PBEsol on HSE06 geometries predicts that Ti at an interstitial site in beta-trisilicon tetranitride (charge +2, spin 1, about S6 symmetry, nucleus: Si with 4 N at 1.72 to 1.75 Å, 4.54 Å from the atom with the most spin, mean of 6 alike) (remark: the isotropic part lacks core polarization) has an isotropic hyperfine constant a(²⁹Si) of -0.67 MHz and a b(²⁹Si) (A∥ = a + 2b) of -0.12 MHz.
RPBE-D3//r2SCAN+rVV10 predicts that SiCl4 adsorbed on bare rutile-phase TiO2(110) (coverage 0.87 per nm², intact) (remark: not checked against measurements; depends on the slab's thickness; at best metastable, as a reacted form is lower in r2SCAN+rVV10) has a ΔE_ads (negative means binding) of -0.57 eV.
r2SCAN gives the antipolar Pbca polymorph of HfO2 co-substituted with gadolinium (6.25% of metal sites) and silicon (3.12% of metal sites) and compensated by oxygen vacancies (1.56% of oxygen sites) (stress-free, one quasi-random Hf29Gd2SiO63 cell) (remark: not checked against measurements) a pseudocubic short-axis length of 5.037 Å, an intermediate-length cell edge in the pseudocubic setting of 5.092 Å and a longest edge of the pseudocubic cell of 5.233 Å.
r2SCAN+rVV10 predicts that an S atom (in C2H5S; bonded to C, and to Si of the surface; accepting an H bond from O) of the adsorbed product of the step OH* + EtSH → SEt* + H2O on (101)-oriented α-cristobalite SiO2 with a single-silanol surface concentration of 4.9 × 10¹⁴ cm⁻² (coverage 0.61 per nm²) (remark: the product may have lower forms) has a length of the S–C bond of 1.85 Å, a S(adsorbate)-Si(surface) bond distance of 2.12 Å, a length of the hydrogen bond accepted from oxygen, measured between H and the acceptor of 2.58 Å and a height relative to the topmost heavy atom of the surface before adsorption of 0.2 Å.
RPBE//rev-vdW-DF2 predicts that an adlayer of acac on Mo(321) (1.67 nm² cell, acac: acetylacetonate) (remark: not checked against measurements; a forced packing, past saturation) has an adsorbate formation energy, averaged over all adsorbates at 4.2/nm², with respect to CH4(g), H2O(g) and H2(g) of 5.96 eV, an adsorbate formation energy, averaged over all adsorbates at 4.8/nm², with respect to CH4(g), H2O(g) and H2(g) of 6.48 eV and an adsorbate formation energy, averaged over all adsorbates at 5.4/nm², with respect to CH4(g), H2O(g) and H2(g) of 7.16 eV.
HSE06 on r2SCAN geometries predicts that an O atom (neighbours Zn at 1.90 Å (which has 4 O), Zn at 1.92 Å (4 O), Zn at 1.93 Å (4 O), In at 2.25 Å (5 O); 2.66 Å from the defect) at interstitial H (charge -1; as H on metal; nearest metals In at 1.8 Å, Ga at 2.2 Å, Zn at 2.3 Å, In at 3.1 Å and In at 3.3 Å) in amorphous oxide with a metal composition of In:Ga:Zn = 3:1:2 (remark: such values missed their lab check; a learned potential made the glass; usually not the lowest form at this charge) has an oxygen-17 quadrupolar coupling C_Q of 1.50 MHz and an EFG asymmetry parameter η of 0.29.
harmonic transition-state theory on RPBE//rev-vdW-DF2 gives AlH2(N(CH3)3)* → AlH(N(CH3)3)* + H* on Ru(0001) a log₁₀ of the forward rate constant k_f (s⁻¹) at 200 °C of 12.7, a log₁₀ of the forward rate constant k_f (s⁻¹) at 300 °C of 12.9, a log₁₀ of the forward rate constant k_f (s⁻¹) at 400 °C of 13.0 and a log10 of the backward rate constant in site⁻¹ s⁻¹ at 300 °C and unit coverages of 12.3.
r2SCAN+rVV10 predicts that a shorted MIM capacitor with a wurtzite AlN(0001) layer and LaNiO3(001) electrodes (LaO termination) (8 cation planes thick, cubic perovskite LaNiO3 strained to fit the film, abrupt single-domain model) (remark: not checked against measurements; an electrode reconstructed; a band edge is near the Fermi level in r2SCAN+rVV10, so carriers may spill into the film) has an out-of-plane E-field in the film (negative if depolarizing) of -25.9 MV/cm.
HSE06 on r2SCAN geometries gives an In atom (bonded to 5 O at 2.05 to 2.28 Å) in amorphous indium-zinc oxide (2:1 In:Zn) (defect-free, quenched sample 1) (remark: such values missed their lab check, which had only other elements; a learned potential made the glass) a QCC C_Q for In-115 of -238 MHz.
PBEsol ΔSCF on r2SCAN geometries predicts that substitutional Si on the Zr site complexed with H at an interstitial site in baddeleyite (zirconium(IV) oxide) (charge +1, atom: Zr with 7 O at 2.03 to 2.52 Å, 3.1 Å from the defect) (remark: such values missed their lab check, which had only other elements) has an E_B(Zr 3d) − E_B(Zr 3d, perfect crystal) of 0.53 eV.
r2SCAN gives a free-standing 0.6 nm diameter [100] nanowire of CoSi2 (space group Fm-3m) (12 atoms per repeat, as Co4Si8) (remark: partly reconstructed from the ideal cut; magnetic here, unlike the bulk, perhaps spuriously) an average bond length change upon relaxation from the ideal cut of -0.4 % and a max. NW cross-sectional width (nucleus to nucleus) of 5.0 Å.
ωB97M-V//PBE0-D3(BJ) predicts that gaseous TaEt4 has a ground-state spin multiplicity of 2.
PBEsol + dilute-defect thermodynamics predicts that an Al antisite on the Ni site in Ni5Al3 (space group Cmmm) (site of multiplicity 2 and symmetry mmm, with the a axis shorter than b) (remark: not checked against measurements) has an effective defect formation energy E_f,eff from the local Arrhenius slope of concentration at 300 °C, stoichiometric compound of 0.44 eV, an Arrhenius formation energy at 300 °C in Al-rich material (0.2 at.% excess Al) of 0.00 eV and an Arrhenius formation energy at 300 °C in Ni-rich material (0.2 at.% excess Ni) of 0.88 eV.
PBE0-D3(BJ) predicts that the gas-phase reaction Ti(OMe)4(CO) → Ti(OMe)4 + CO (remark: a ligand is only loosely held) has a d(Ti-C) to the leaving ligand in the reactant of 3.525 Å, a Σ(Wiberg-Mayer bond orders) to the leaving ligand of 0.02, a net charge on the dissociating ligand in the undissociated reactant from Bader analysis of 0.00 e and an electronic bond dissociation energy without fragment relaxation of 12 kJ mol⁻¹.
transition-state theory on r2SCAN+rVV10 predicts that the reaction Si-H* + MoO2Cl2 → Si-(MoO2Cl2·H)* on Si(110), with one H on each top Si atom (1.25 nm² cell, gas at 10 Pa) (remark: this method missed its lab check on sticking probabilities; the product can fall back, so it assumes a further step that takes 1 s; with estimated vibrations) has a log10(net TOF / s⁻¹) at 150 °C, without competing reactions of -7.6, a log10(net TOF / s⁻¹) at 250 °C, without competing reactions of -8.7, a log10(net TOF / s⁻¹) at 350 °C, without competing reactions of -9.4 and a log10(net TOF / s⁻¹) at 450 °C, without competing reactions of -10.0.
PBE0-D3(BJ) on r2SCAN+rVV10 geometries gives one N2 molecule in a-SiN:H with 20 at.% H (Si44N62H26 model) (at one cell's bottleneck, in a ring of 6 Si and 6 N atoms, centred 1.07 Å from the nearest atom of the undisturbed glass, closest contact N to H 2.14 Å) (remark: not checked against measurements; the glass is a bond-switching model; for the intact gas, which may also react with the glass) a bottleneck energy of the easiest permeation path through the glass, relative to the permeant in vacuum of 3.54 eV and an overall diffusion barrier along the optimal minimum-energy path (MEP) through the glass, referenced to the lowest-energy site of 3.93 eV.
HSE06 on r2SCAN geometries gives an O atom (bonded to 1 In, 1 Ga and 2 Zn at 1.91 to 2.23 Å) in amorphous InGaZnO4 generated with a cooling rate of 270 K/ps (defect-free, quenched sample 4) (remark: such values missed their lab check; a learned potential made the glass) an oxygen-17 quadrupolar coupling C_Q of -1.76 MHz.
rev-vdW-DF2 gives B out-diffusion at Al-terminated RuAl(100) (1.4 B atoms/nm², from its most stable site up to 2.15 Å deep to that on the surface) (remark: not checked against measurements; metastable, as a structure with a displaced host atom lies lower) an overall activation barrier E_a (not ZPE-corrected) of 0.96 eV, a ZPE correction to the activation energy of -0.01 eV and a prefactor of the rate constant at 300 °C of 6.4e+12 s⁻¹.
r2SCAN+rVV10 gives Hf substituting for S in free-standing monolayer 2H-MoS2 (remark: not checked against measurements) a formation energy when neutral (from hcp Hf and α-S) of 2.79 eV.
RPBE//rev-vdW-DF2 gives the reaction cyclo[CCHCHCHCH]* → CHCHCHCCH* on Si-terminated IrSi(011) (axes b < a < c) (remark: not checked against measurements) a reaction energy with each species adsorbed separately of 0.33 eV.
ωB97X-D3(BJ) predicts that gaseous BCl3(AsH3)⁺ (doublet, in loosely held pieces, cation of: (arsine)trichloroboron) (remark: DFT may falsely share the charge between the ion's pieces) has a B Hirshfeld charge of 0.19 e, a minimum Hirshfeld atomic charge q(Cl) of 0.02 e, a highest net charge on an individual chlorine atom from Hirshfeld population analysis of 0.06 e, a Hirshfeld spin density on B of 0.01, a minimum Hirshfeld atomic spin population ρ_s(Cl) of 0.01 and a highest Hirshfeld-partitioned spin population at a single Cl center of 0.17.
scalar-relativistic CCSD(T) predicts that the P–Zn pair (neutral atoms, isolated) (lowest electronic state found, relative to the separate atoms) (remark: not checked against measurements) has a pair potential V(r) at r = 1.8 Å of 1.634 eV, a pair potential V(r) at r = 2 Å of 0.429 eV and a pair potential V(r) at r = 2.2 Å of 0.079 eV.
HSE06 on r2SCAN+rVV10 geometries predicts that antipolar orthorhombic Pbca ZrO2 with a germanium cation fraction of 6.25% (clamped to the polar phase's (001) plane at 0% biaxial strain, in its own lowest orientation, one quasi-random Zr30Ge2O64 cell) (remark: not checked against measurements) has a highest occupied energy level vs. that of the ferroelectric Pca2_1 film, aligned on the anions of 0.13 eV and a conduction-band-minimum shift from the polar Pca21 film's value, anion-aligned of -0.38 eV.
LAK on r2SCAN geometries predicts that an In atom (neighbours O at 2.08, 2.09, 2.21, 2.22, 2.23 and 2.34 Å; nearest metal In at 3.14 Å; 4.95 Å from the defect) at an O vacancy (charge +1; the missing O was bonded to 3 Ga; nearest metals Ga at 1.9 Å, Ga at 2.1 Å, Ga at 2.3 Å, Ga at 3.3 Å and In at 3.4 Å) in amorphous indium-gallium oxide (1:1 In:Ga) (remark: a learned potential made the glass; the structure isn't a minimum in HSE06; it may ionize in a larger cell; this form is never the stable one in HSE06) has an integrated s spin density within the atom's PAW sphere of 0.004 electrons, a p-electron spin moment of the atom within its PAW sphere of 0.003 electrons and a n_d↑ − n_d↓ in the atom's PAW sphere of 0.001 electrons.
HSE06 (partly with r2SCAN force constants) + T-matrix and Boltzmann transport predicts that P at an interstitial site in c-boron nitride (charge +1, no free-carrier scattering, 1e20 defects/cm³) (remark: the same calculation in r2SCAN missed its lab check on dopants that give free carriers; the defect's scattering is probably a little low) has a lattice thermal conductivity reduction at room temperature of 71 % and an increase in inverse thermal conductivity at room temperature of 2.7 m K/kW.
r2SCAN+rVV10 with HSE06 band edges predicts that In on Ge's site in alpha-GeTe (space group R3m) (with the pure elements as reservoirs) (remark: not checked against measurements) has a ΔH_f (E_F = E_VBM + E_g/2) of -0.46 eV and a lowest-formation-energy charge state at midgap of -1 e.
RPBE//rev-vdW-DF2 gives HCN(ads) → CH(ads) + N(ads) on Ir(111) at a C precoverage of 3.9 nm⁻² (1.03 nm² cell) (remark: not checked against measurements; the search may have missed a lower arrangement of the layer) a reaction energy with each species adsorbed separately of -0.06 eV.
rev-vdW-DF2//r2SCAN+rVV10 predicts that the reaction Mo(CO)6 → Mo(CO)5* + CO* (dissociative adsorption) on Cu(111) clean surface (0.88 nm² cell) (remark: not checked against measurements) has a binding energy before reaction (negative if bound) of -0.03 eV, an energy of the product relative to the separated reactants of -1.14 eV and an energy of reaction from isolated reactants to product, at the best site identified of -1.23 eV.
r2SCAN+rVV10//rev-vdW-DF2 predicts that the reaction WOF4(g) + 5 SiH2Cl2(g) → WSi2(s) + 2 SiF2(g) + SiO(g) + 10 HCl(g) (remark: this method missed its lab check, putting depositions too far uphill) has an electronic energy change of the reaction, ΔE of 9.09 eV, a free energy of reaction, ΔG_r, at 200 °C and a partial pressure of 1 bar for each gas of 4.40 eV, a free energy of reaction, ΔG_r, at 300 °C and a partial pressure of 1 bar for each gas of 3.49 eV and a free energy of reaction, ΔG_r, at 400 °C and a partial pressure of 1 bar for each gas of 2.58 eV.
PBE0-D3(BJ)/SMD//B3LYP-D4 gives the aqueous cleavage of the Si-H bond of Si(NH2)3-H (a cluster model of hydrogen-rich nitride or polysilazane) by OH⁻ (3 further explicit waters, etchant at 1 mol/L, associative path) (remark: this method missed its lab check) a ΔG_RC relative to isolated reactants (T = 25 °C) of 27.2 kJ mol⁻¹, an activation free energy ΔG‡ from the isolated reactants to TS1 at 25 °C (H transfer with formation of the Si-O bond) of 62.5 kJ mol⁻¹, a free energy of intermediate 1 (adduct) at 25 °C with respect to the separated reactants of 29.0 kJ mol⁻¹, a G(TS2) − G(separated reactants) for the Si–H bond-breaking step at 25 °C of 52.8 kJ mol⁻¹, a free energy of intermediate 2, with the bond cleaved and a new group on the centre, relative to the isolated reactants at 25 °C of 14.3 kJ mol⁻¹ and a TS3 free energy referenced to the free reactants (H transfer, 25 °C) of 17.1 kJ mol⁻¹.
r2SCAN + T-matrix and Boltzmann transport predicts that substitutional Sr on the Si site in β-carborundum (charge +2, 2 unpaired electrons, no free-carrier scattering) (remark: this method missed its lab check on dopants that give free carriers; the defect's scattering is probably a little low; leaves out scattering by the defect's spin or reorientation; may not be converged in the phonon mesh) has a lattice thermal conductivity κ_L (300 K, 1e17 defects/cm³) of 502 W m⁻¹ K⁻¹, a phonon thermal conductivity at room temperature and a defect density of 1 × 10¹⁸ cm⁻³ of 480 W m⁻¹ K⁻¹, a k_L (300 K, defect conc. 1e19 cm⁻³) of 380 W m⁻¹ K⁻¹ and a κ_L at room temperature with 1 × 10²⁰ defects/cm³ of 179 W m⁻¹ K⁻¹.
HSE06 gives an O vacancy (charge +1; the missing O was bonded to 1 In and 2 Ga; nearest metals Ga at 1.7 Å, In at 2.1 Å, Ga at 2.4 Å, Ga at 2.7 Å and Ga at 3.5 Å) in amorphous In-Ga oxide (In:Ga = 3:1) (remark: not checked against measurements; a learned potential made the glass) an energy above the average of the two neighbouring charge states (positive values indicate a form that is never stable) of 1.16 eV.